* bare monoclinic ZrO2(-111), etch step PF3(g) → F (on 1 Zr) + PF2 (on 1 O and 2 Zr) (PF3 breaking its P-F bond), 1.33 nm² cell: HSE06-D3(BJ)//r2SCAN+rVV10 calculated gap of the thin slab with its surface states (before the step) 5.25 eV, highest occupied level of the slab (before the step, relative to vacuum) -7.57 eV, lowest unoccupied level of the slab (before the step, relative to vacuum) -2.32 eV, calculated gap of the thin slab with its surface states (with the products adsorbed) 5.20 eV
* 4H-SiC (space group P6₃mc) in which Bi replaces 2.08% of the C atoms (1.0×10²¹ cm⁻³), neutral dopants periodically arranged on hexagonal sites (4 Si neighbors, symmetry 3m), undoped lattice constants from r2SCAN, SOC omitted: TASK on r2SCAN geometries (remark: not checked against measurements; another form is close in energy, and other methods may prefer it; its carriers are neither clearly free nor bound; the valence band edge is ill-defined) calculated mean energy of the impurity band in the gap (above the valence band edge) 0.24 eV, calculated bottom of the impurity band in the gap (above the valence band edge) -0.01 eV, calculated top of the impurity band in the gap (above the valence band edge) 0.46 eV, filling of the impurity band in the gap 100 %, share on Bi of the impurity band in the gap 28 %, share on Bi's neighbors of the impurity band in the gap 13 %